Computed values

We ran r2SCAN+rVV10 on the band of the bend of CH bonded to two C and Hf (the 6th highest in wavenumber of 6 such; 6 modes per cell) at the reacting site after the step O-H* + HfCp2Me2 → O-Hf(C5H5)2Me* + CH4 on α-cristobalite SiO2(101) with a single-silanol density of 4.9 nm⁻² (in-plane cell area of 1.6 nm²) (remark: not checked against measurements; the product may have lower forms) and found that its I_IR per cell (E ⊥ surface) is 55 km/mol.